DFT results

monoclinic YAl3N4 (Cm, #8), lead at the yttrium position, an ordered alloy | HSE (remark: this charge state isn't settled) | nearest-neighbour Pb–N distance, charge state +1: 2.08 Å | Δr(Pb) from the lattice site, q = +1: 0.05 Å | nearest-neighbour Pb–N distance, charge state -1: 2.21 Å | Δr(Pb) from the lattice site, q = -1: 0.17 Å